{"compound": "rhombohedral AgAl₇", "space_group": "#166", "method": "DFT-PBEsol", "elastic constant C33 [GPa]": 133.2, "elastic constant C44 [GPa]": 38.80, "Poisson's ratio (Hill average)": 0.333, "longitudinal speed of sound in a polycrystal [km/s]": 5.913, "transverse speed of sound in a polycrystal [km/s]": 2.958, "elastic Debye temperature [K]": 390.5}
{"compound": "hexagonal Ca₂CuAl₃", "space_group": "#194", "method": "DFT-PBEsol", "elastic constant C33 [GPa]": 132.8, "elastic constant C44 [GPa]": 42.69, "Poisson's ratio (Hill average)": 0.212, "longitudinal speed of sound in a polycrystal [km/s]": 6.251, "transverse speed of sound in a polycrystal [km/s]": 3.779, "elastic Debye temperature [K]": 460.4}
{"compound": "tetragonal Ba₂CrO₃F", "space_group": "#129", "method": "DFT-PBEsol", "elastic constant C33 [GPa]": 116.7, "elastic constant C44 [GPa]": 32.39, "largest spin moment on one atom [μB]": 2.348, "Poisson's ratio (Hill average)": 0.298, "longitudinal speed of sound in a polycrystal [km/s]": 5.041, "transverse speed of sound in a polycrystal [km/s]": 2.706}
{"compound": "rhombohedral NiCu₃", "space_group": "#166", "method": "DFT-r2SCAN", "elastic constant C33 [GPa]": 303.0, "elastic constant C44 [GPa]": 50.20, "Poisson's ratio (Hill average)": 0.348, "longitudinal speed of sound in a polycrystal [km/s]": 5.292, "transverse speed of sound in a polycrystal [km/s]": 2.553, "elastic Debye temperature [K]": 382.6}
{"compound": "CaYSe2", "space_group": "P4/mmm", "method": "DFT-HSE06", "elastic constant C33 [GPa]": 161.5, "elastic constant C44 [GPa]": 30.97, "Poisson's ratio (Hill average)": 0.238}
{"compound": "hexagonal ScZrCu₄Ga₂", "space_group": "#187", "method": "DFT-PBEsol", "elastic constant C33 [GPa]": 228.6, "elastic constant C44 [GPa]": 53.55, "Poisson's ratio (Hill average)": 0.290, "longitudinal speed of sound in a polycrystal [km/s]": 5.345, "transverse speed of sound in a polycrystal [km/s]": 2.907, "elastic Debye temperature [K]": 392.8}
{"compound": "HfPd5In4", "space_group": "P4/mmm", "method": "DFT-PBEsol", "elastic constant C33 [GPa]": 164.1, "elastic constant C44 [GPa]": 47.78, "Poisson's ratio (Hill average)": 0.378, "longitudinal speed of sound in a polycrystal [km/s]": 4.048, "transverse speed of sound in a polycrystal [km/s]": 1.795, "elastic Debye temperature [K]": 232.8}
{"compound": "trigonal Ru₂NiCu₅", "space_group": "#156", "method": "DFT-PBEsol", "elastic constant C33 [GPa]": 339.0, "elastic constant C44 [GPa]": 61.74, "Poisson's ratio (Hill average)": 0.339, "longitudinal speed of sound in a polycrystal [km/s]": 5.532, "transverse speed of sound in a polycrystal [km/s]": 2.728, "elastic Debye temperature [K]": 398.9}
{"compound": "rhombohedral Sn₄Bi₂P", "space_group": "#166", "method": "DFT-PBEsol", "elastic constant C33 [GPa]": 62.64, "elastic constant C44 [GPa]": 36.96, "Poisson's ratio (Hill average)": 0.311, "longitudinal speed of sound in a polycrystal [km/s]": 3.141, "transverse speed of sound in a polycrystal [km/s]": 1.646, "elastic Debye temperature [K]": 180.9}
{"compound": "NiNbO4", "space_group": "I41md", "method": "DFT-PBEsol", "elastic constant C33 [GPa]": 378.6, "elastic constant C44 [GPa]": 95.88, "largest spin moment on one atom [μB]": 0.769, "Poisson's ratio (Hill average)": 0.311, "longitudinal speed of sound in a polycrystal [km/s]": 7.341, "transverse speed of sound in a polycrystal [km/s]": 3.841}
{"compound": "CdSn4Te5", "space_group": "I4/m", "method": "DFT-PBEsol", "elastic constant C33 [GPa]": 123.0, "elastic constant C44 [GPa]": 14.15, "Poisson's ratio (Hill average)": 0.284, "longitudinal speed of sound in a polycrystal [km/s]": 3.466, "transverse speed of sound in a polycrystal [km/s]": 1.903, "elastic Debye temperature [K]": 202.8}
{"compound": "Zr5Ti4Ir4", "space_group": "I4/m", "method": "DFT-PBEsol", "elastic constant C33 [GPa]": 212.5, "elastic constant C44 [GPa]": 57.38, "Poisson's ratio (Hill average)": 0.377, "longitudinal speed of sound in a polycrystal [km/s]": 4.667, "transverse speed of sound in a polycrystal [km/s]": 2.071, "elastic Debye temperature [K]": 264.1}
{"compound": "rhombohedral Y₄Ag₂ZnAl", "space_group": "#166", "method": "DFT-PBEsol", "elastic constant C33 [GPa]": 125.9, "elastic constant C44 [GPa]": 25.41, "Poisson's ratio (Hill average)": 0.330, "longitudinal speed of sound in a polycrystal [km/s]": 4.234, "transverse speed of sound in a polycrystal [km/s]": 2.133, "elastic Debye temperature [K]": 250.8}
{"compound": "CaNi4Si6", "space_group": "I-42m", "method": "DFT-PBEsol", "elastic constant C33 [GPa]": 273.6, "elastic constant C44 [GPa]": 69.24, "Poisson's ratio (Hill average)": 0.290, "longitudinal speed of sound in a polycrystal [km/s]": 6.888, "transverse speed of sound in a polycrystal [km/s]": 3.743, "elastic Debye temperature [K]": 517.4}
{"compound": "tetragonal TiTaCo₂Al₄", "space_group": "#99", "method": "DFT-PBEsol", "elastic constant C33 [GPa]": 223.1, "elastic constant C44 [GPa]": 74.39, "Poisson's ratio (Hill average)": 0.260}
{"compound": "tetragonal Ti₃TaIn₂", "space_group": "#123", "method": "DFT-PBEsol", "elastic constant C33 [GPa]": 149.8, "elastic constant C44 [GPa]": 91.15, "Poisson's ratio (Hill average)": 0.303, "longitudinal speed of sound in a polycrystal [km/s]": 4.739, "transverse speed of sound in a polycrystal [km/s]": 2.519, "elastic Debye temperature [K]": 319.4}